Calculated properties

r²SCAN+rVV10 predicts that an ultrathin sheet of titanium tribromide in R-3 (layer count 1) has an E_vac − E_VBM of 5.49 eV.

LDA predicts that a (0 1 0) slab of potassium yttrium carbide (KYC4) in C2/m (film 3.9 angstroms in thickness) has an E_vac − E_VBM of 6.16 eV.